{"compound": "InBNSb", "space_group": "P3m1", "method": "LDA", "remark": "doubtful: it includes the strain energy of another functional's geometry", "ΔEf [eV per atom]": 0.5}
{"compound": "CuIn", "space_group": "P4/mmm", "system": "started as P4/mmm", "method": "GGA-PBEsol", "ΔEf [eV per atom]": 0.1}
{"compound": "anatase TiO2", "method": "GGA-PBEsol", "remark": "doubtful: it includes the strain energy of another functional's geometry", "ΔEf [eV per atom]": -3.1, "measured": "formation enthalpy -939.7 kJ/mol (anatase, 298 K)"}
{"compound": "SnGe13", "space_group": "Cm", "method": "GGA-PBE", "ΔEf [eV per atom]": 0.0}
{"compound": "InAgBrI", "space_group": "P3m1", "method": "MACE-MPA-0 (machine-learned potential)", "remark": "doubtful: it includes the strain energy of another functional's geometry", "ΔEf [eV per atom]": -0.5}
{"compound": "NaBeAs", "space_group": "P6_3/mmc", "method": "GGA-PBE", "ΔEf [eV per atom]": -0.4}
{"compound": "W3MoGeSi7", "space_group": "Pm", "method": "LAK", "remark": "doubtful: it includes the strain energy of another functional's geometry", "ΔEf [eV per atom]": -0.2}
{"compound": "BaLaAg10", "space_group": "Pmmm", "method": "GGA-PBEsol", "ΔEf [eV per atom]": 0.0}
{"compound": "HfTe5", "system": "sheet", "method": "GGA-PBEsol", "ΔEf [eV per atom]": -0.4}
{"compound": "ThRh", "space_group": "Cmcm", "method": "AM05", "ΔEf [eV per atom]": -0.9, "measured": "formation enthalpy -232.6 kJ/mol (orthorhombic, 298 K)"}
{"compound": "TlKAs2F12", "space_group": "P-1", "method": "r²SCAN", "remark": "doubtful: it includes the strain energy of another functional's geometry", "ΔEf [eV per atom]": -2.5}
{"compound": "AgSn", "space_group": "Pm-3m", "method": "PET-OMAD-S (machine-learned potential)", "ΔEf [eV per atom]": 0.1}
{"compound": "Ag3Cu2NiSn2", "space_group": "Amm2", "method": "r²SCAN", "remark": "doubtful: it includes the strain energy of another functional's geometry", "ΔEf [eV per atom]": 0.1}
{"compound": "TiMo3Fe8", "space_group": "P3m1", "method": "r²SCAN", "remark": "doubtful: it includes the strain energy of another functional's geometry", "ΔEf [eV per atom]": 0.4}
{"compound": "Hf2GeSiO8", "space_group": "P3m1", "method": "GGA-PBEsol", "ΔEf [eV per atom]": -2.7}
{"compound": "Hf6AlSiC4", "space_group": "P-6m2", "method": "r²SCAN", "remark": "doubtful: it includes the strain energy of another functional's geometry", "ΔEf [eV per atom]": -1.0}
{"compound": "Li2ZrMn3O8", "space_group": "Cc", "method": "PBE+U", "ΔEf [eV per atom]": -2.5}
{"compound": "WSSe", "space_group": "P-3m1", "method": "optB88-vdW", "ΔEf [eV per atom]": -0.8}
{"compound": "CoAuSn8", "space_group": "C222", "method": "GGA-PBEsol", "remark": "doubtful: it includes the strain energy of another functional's geometry", "ΔEf [eV per atom]": -0.1}
{"compound": "AgInOS", "space_group": "R3m", "method": "GGA-PBEsol", "ΔEf [eV per atom]": -0.6}
{"compound": "LuNbO4", "space_group": "P-4m2", "method": "LAK", "ΔEf [eV per atom]": -3.2}
{"compound": "YScO3", "space_group": "I4/mcm", "method": "WC", "remark": "doubtful: it includes the strain energy of another functional's geometry", "ΔEf [eV per atom]": -3.7}
{"compound": "NaAgNb2O6", "space_group": "R3", "method": "WC", "ΔEf [eV per atom]": -2.3}
{"compound": "TaNbCN", "space_group": "P3m1", "method": "LDA", "remark": "doubtful: it includes the strain energy of another functional's geometry", "ΔEf [eV per atom]": -1.1}
{"compound": "CsNaCd8P6", "space_group": "Pmmm", "method": "GGA-PBE", "ΔEf [eV per atom]": -0.1}
{"compound": "AlBN2", "space_group": "P-6m2", "method": "rev-vdW-DF2", "ΔEf [eV per atom]": -0.5}
{"compound": "MgZn2SSe2", "space_group": "P3m1", "method": "GGA-PBEsol", "ΔEf [eV per atom]": -0.9}
{"compound": "NaLiZnS2", "space_group": "I-4m2", "method": "GGA-PBEsol", "ΔEf [eV per atom]": -1.0}
{"compound": "MgGeNP", "space_group": "P3m1", "method": "GGA-PBEsol", "ΔEf [eV per atom]": -0.4}
{"compound": "AgAlCl4", "space_group": "P-42c", "method": "PBE+D3", "remark": "doubtful: it includes the strain energy of another functional's geometry", "ΔEf [eV per atom]": -1.3}
{"compound": "CoIrSi4", "space_group": "P4/mmm", "method": "GGA-PBE", "ΔEf [eV per atom]": -0.5}
{"compound": "HfZrTi2Se8", "space_group": "Pmm2", "method": "r²SCAN", "ΔEf [eV per atom]": -1.3}